| compound | case | functional | remark | shortest intracluster Ni–Ni distance [Å] | closest contact with a surface Si atom [Å] | Σm_Hirshfeld over the cluster atoms (spin only) [Bohr magnetons] | cluster adhesion energy referenced to the unrelaxed gas-phase cluster in its supported shape (positive means bound) [eV] |
|---|---|---|---|---|---|---|---|
| a 6-atom Ni cluster on bare Si(100), with buckled dimers (p(2×2)) | lowest heaped or upright form | r2SCAN+rVV10 | an atom lies within the surface; the lowest form lies wholly beneath the top layer; the heaped form may be barely stable, or a saddle | 2.35 | 2.16 | 0.9 | 17.24 |